Simulation summary

## CuPN<sub>2</sub> in #122, (001) plane strained biaxially by +2.4%
LDA results
cell volume per atom: 9.5 Å³ per atom

## Sc5Pt4Li in P4/mmm, -1.6% biaxial strain in the (001) plane
PBEsol results
cell volume per atom: 17.6 Å³ per atom

## Zn2In2As2SeS in Pm
r2SCAN results
cell volume per atom: 25.0 Å³ per atom

## ordered La<sub>4</sub>ScSbSe<sub>0.5</sub>S<sub>1.5</sub> in #12
PET-OMat-S (machine-learned potential) results
cell volume per atom: 30.0 Å³ per atom

## Nb<sub>2</sub>C in #164, (11-20) plane strained biaxially by +1%
HSEsol results
cell volume per atom: 13.9 Å³ per atom

## In<sub>5</sub>AlAs<sub>2</sub>P<sub>4</sub> in #1, (010) plane strained biaxially by +0.5%
HSE06 results
cell volume per atom: 25.7 Å³ per atom

## Ni<sub>2</sub>MoS<sub>2</sub>Se<sub>4</sub> in #156
LDA results
cell volume per atom: 17.8 Å³ per atom

## LiTaO<sub>2</sub> in #194
PBEsol results
cell volume per atom: 9.4 Å³ per atom